NbAsO4 (space group #4)
functional: DFT-r2SCAN
electron density of states mass: 2.7 m_e
effective density of conduction states at 300 K: 1.1e+20 per cm³
distance to the next conduction band: 0.35 eV
hole mass: 4.0 m_e
hole density of states mass: 6.2 m_e
effective density of valence states at 300 K: 3.9e+20 per cm³

C10H6N2O6Re2 (space group #11)
functional: r2SCAN+rVV10
electron density of states mass: 13 m_e
effective density of conduction states at 300 K: 1.2e+21 per cm³
distance to the next conduction band: 0.00 eV
hole mass: 18 m_e
hole density of states mass: 17 m_e
effective density of valence states at 300 K: 1.8e+21 per cm³

MgSn2Br6 (space group #12)
functional: r2SCAN+rVV10
electron density of states mass: 0.72 m_e
effective density of conduction states at 300 K: 1.5e+19 per cm³
distance to the next conduction band: 0.62 eV
hole mass: 1.3 m_e
hole density of states mass: 1.4 m_e
effective density of valence states at 300 K: 4.3e+19 per cm³

SmAg(C2O4)(SO4)·2H2O (space group P21/c)
functional: r2SCAN+rVV10
electron density of states mass: 7.7 m_e
effective density of conduction states at 300 K: 5.4e+20 per cm³
distance to the next conduction band: 0.00 eV
hole mass: 3.0 m_e
hole density of states mass: 3.8 m_e
effective density of valence states at 300 K: 1.9e+20 per cm³

K3Li2PbF9 (space group P-3m1)
functional: DFT-r2SCAN
electron density of states mass: 1.3 m_e
effective density of conduction states at 300 K: 3.5e+19 per cm³
hole mass: 5.1 m_e
hole density of states mass: 10 m_e
effective density of valence states at 300 K: 8.3e+20 per cm³
distance to the next valence band: 0.00 eV

Ra3Mo2O6N2 (space group R-3m)
functional: DFT-r2SCAN
electron density of states mass: 3.0 m_e
effective density of conduction states at 300 K: 1.3e+20 per cm³
distance to the next conduction band: 0.32 eV
hole mass: 6.5 m_e
hole density of states mass: 16 m_e
effective density of valence states at 300 K: 1.6e+21 per cm³

LaTiS3 (space group #62)
functional: DFT-r2SCAN
electron density of states mass: 1.2 m_e
effective density of conduction states at 300 K: 3.3e+19 per cm³
distance to the next conduction band of its spin: 0.00 eV
hole mass: 8.6 m_e
hole density of states mass: 6.9 m_e
effective density of valence states at 300 K: 4.5e+20 per cm³

Na4MgNi4O10 (space group #1)
functional: r2SCAN+U
electron density of states mass: 1.9 m_e
effective density of conduction states at 300 K: 6.7e+19 per cm³
distance to the next conduction band of its spin: 0.10 eV
distance to the conduction bottom of the other spin: 0.29 eV
hole mass: 10 m_e
hole density of states mass: 8.1 m_e

KLa2OsO6 (space group #14)
functional: DFT-r2SCAN
electron density of states mass: 5.4 m_e
effective density of conduction states at 300 K: 3.1e+20 per cm³
distance to the next conduction band of its spin: 0.03 eV
hole mass: 13 m_e
hole density of states mass: 11 m_e
effective density of valence states at 300 K: 8.6e+20 per cm³

Mg3FeO4 (space group Fmmm)
functional: r2SCAN+U
electron density of states mass: 0.91 m_e
effective density of conduction states at 300 K: 2.2e+19 per cm³
distance to the next conduction band of its spin: 0.07 eV
hole mass: 6.7 m_e
hole density of states mass: 6.1 m_e
effective density of valence states at 300 K: 3.8e+20 per cm³

K2HAsO4·6H2O (space group Cc)
functional: DFT-r2SCAN
electron density of states mass: 0.56 m_e
effective density of conduction states at 300 K: 1.1e+19 per cm³
distance to the next conduction band: 0.70 eV
hole mass: 30 m_e
hole density of states mass: 15 m_e
effective density of valence states at 300 K: 1.4e+21 per cm³

C20H13N3OS (space group P-1)
functional: r2SCAN+rVV10
electron density of states mass: 8.6 m_e
effective density of conduction states at 300 K: 6.3e+20 per cm³
distance to the next conduction band: 0.00 eV
hole mass: 4.5 m_e
hole density of states mass: 7.9 m_e
effective density of valence states at 300 K: 5.6e+20 per cm³

BiSeI (space group #62)
functional: r2SCAN+rVV10
electron density of states mass: 0.97 m_e
effective density of conduction states at 300 K: 2.4e+19 per cm³
distance to the next conduction band: 0.00 eV
hole mass: 0.98 m_e
hole density of states mass: 3.0 m_e
effective density of valence states at 300 K: 1.3e+20 per cm³

CsSnAs (space group #12)
functional: r2SCAN+rVV10
electron density of states mass: 0.24 m_e
effective density of conduction states at 300 K: 2.9e+18 per cm³
distance to the next conduction band: 0.99 eV
hole mass: 0.064 m_e
hole density of states mass: 0.18 m_e
effective density of valence states at 300 K: 1.8e+18 per cm³

CaGaF5 (space group C2/c)
functional: DFT-r2SCAN
electron density of states mass: 0.60 m_e
effective density of conduction states at 300 K: 1.2e+19 per cm³
distance to the next conduction band: 2.72 eV
hole mass: 8.4 m_e
hole density of states mass: 7.9 m_e
effective density of valence states at 300 K: 5.6e+20 per cm³

CdP6N12H4 (space group #64)
functional: DFT-r2SCAN
electron density of states mass: 2.1 m_e
effective density of conduction states at 300 K: 7.5e+19 per cm³
distance to the next conduction band: 0.00 eV
hole mass: 3.5 m_e
hole density of states mass: 5.8 m_e
effective density of valence states at 300 K: 3.5e+20 per cm³

CsLi2Br3 (space group Pbcn)
functional: r2SCAN+rVV10
electron density of states mass: 0.37 m_e
effective density of conduction states at 300 K: 5.5e+18 per cm³
distance to the next conduction band: 0.86 eV
hole mass: 1.9 m_e
hole density of states mass: 5.2 m_e
effective density of valence states at 300 K: 3e+20 per cm³

NaAgReCl6 (space group #163)
functional: r2SCAN+rVV10
electron density of states mass: 7.4 m_e
effective density of conduction states at 300 K: 5.1e+20 per cm³
distance to the next conduction band of its spin: 0.00 eV
hole mass: 3.4 m_e
hole density of states mass: 4.5 m_e
effective density of valence states at 300 K: 2.4e+20 per cm³

Ba8P5H (space group #82)
functional: r2SCAN+rVV10
electron density of states mass: 1.9 m_e
effective density of conduction states at 300 K: 6.6e+19 per cm³
distance to the next conduction band: 0.01 eV
hole mass: 1.8 m_e
hole density of states mass: 4.1 m_e
effective density of valence states at 300 K: 2.1e+20 per cm³

Bi2FeF8 (space group #12)
functional: r2SCAN+U+rVV10
electron density of states mass: 0.83 m_e
effective density of conduction states at 300 K: 1.9e+19 per cm³
distance to the next conduction band of its spin: 0.48 eV
hole mass: 30 m_e
hole density of states mass: 18 m_e
effective density of valence states at 300 K: 1.9e+21 per cm³

KTl2AsBr6 (space group R-3)
functional: r2SCAN+rVV10
electron density of states mass: 2.4 m_e
effective density of conduction states at 300 K: 9.4e+19 per cm³
distance to the next conduction band: 0.14 eV
hole mass: 3.9 m_e
hole density of states mass: 6.7 m_e
effective density of valence states at 300 K: 4.3e+20 per cm³

CsPF6 (space group R-3m)
functional: DFT-r2SCAN
electron density of states mass: 0.57 m_e
effective density of conduction states at 300 K: 1.1e+19 per cm³
distance to the next conduction band: 2.06 eV
hole mass: 12 m_e
hole density of states mass: 16 m_e
effective density of valence states at 300 K: 1.7e+21 per cm³

Pb8O5(AsO4)2 (space group #12)
functional: DFT-r2SCAN
electron density of states mass: 0.35 m_e
effective density of conduction states at 300 K: 5.2e+18 per cm³
distance to the next conduction band: 0.48 eV
hole mass: 4.3 m_e
hole density of states mass: 6.7 m_e
effective density of valence states at 300 K: 4.4e+20 per cm³

Ba3Sc(CO3)F7 (space group #63)
functional: DFT-r2SCAN
electron density of states mass: 17 m_e
effective density of conduction states at 300 K: 1.8e+21 per cm³
distance to the next conduction band: 0.00 eV
hole density of states mass: 18 m_e
effective density of valence states at 300 K: 1.9e+21 per cm³
distance to the next valence band: 0.00 eV

K2AcPuO6 (space group #14)
functional: DFT-r2SCAN
electron density of states mass: 14 m_e
effective density of conduction states at 300 K: 1.4e+21 per cm³
distance to the next conduction band of its spin: 0.00 eV
hole mass: 1.9 m_e
hole density of states mass: 2.6 m_e
effective density of valence states at 300 K: 1.1e+20 per cm³

BaEr2ZnO5 (space group #62)
functional: DFT-r2SCAN
electron density of states mass: 0.84 m_e
effective density of conduction states at 300 K: 1.9e+19 per cm³
distance to the next conduction band: 0.02 eV
hole mass: 1.1 m_e
hole density of states mass: 1.8 m_e
effective density of valence states at 300 K: 6e+19 per cm³

KAg2AsCl6 (space group #146)
functional: r2SCAN+rVV10
electron density of states mass: 1.9 m_e
effective density of conduction states at 300 K: 6.3e+19 per cm³
distance to the next conduction band: 0.21 eV
hole mass: 2.8 m_e
hole density of states mass: 11 m_e
effective density of valence states at 300 K: 9.2e+20 per cm³

KHfS3 (space group C2/c)
functional: r2SCAN+rVV10
electron density of states mass: 2.2 m_e
effective density of conduction states at 300 K: 8.4e+19 per cm³
distance to the next conduction band: 0.10 eV
hole mass: 9.4 m_e
hole density of states mass: 12 m_e
effective density of valence states at 300 K: 1.1e+21 per cm³

In5S5Br (space group Pmn21)
functional: DFT-r2SCAN
electron density of states mass: 1.5 m_e
effective density of conduction states at 300 K: 4.5e+19 per cm³
distance to the next conduction band: 0.00 eV
hole mass: 0.83 m_e
hole density of states mass: 1.3 m_e
effective density of valence states at 300 K: 3.5e+19 per cm³

monoclinic ZnWO4
functional: DFT-r2SCAN
electron density of states mass: 1.5 m_e
effective density of conduction states at 300 K: 4.8e+19 per cm³
distance to the next conduction band: 0.65 eV
hole mass: 2.2 m_e
hole density of states mass: 6.8 m_e
effective density of valence states at 300 K: 4.5e+20 per cm³

K2NaGdF6 (space group #225)
functional: DFT-r2SCAN
electron density of states mass: 1.2 m_e
effective density of conduction states at 300 K: 3.2e+19 per cm³
distance to the next conduction band of its spin: 0.03 eV
distance to the conduction bottom of the other spin: 0.08 eV
hole mass: 26 m_e
hole density of states mass: 23 m_e

Rb3MnCl6 (space group #14)
functional: r2SCAN+U+rVV10
electron density of states mass: 4.2 m_e
effective density of conduction states at 300 K: 2.2e+20 per cm³
distance to the next conduction band of its spin: 0.00 eV
distance to the conduction bottom of the other spin: 2.70 eV
hole mass: 4.3 m_e
hole density of states mass: 6.6 m_e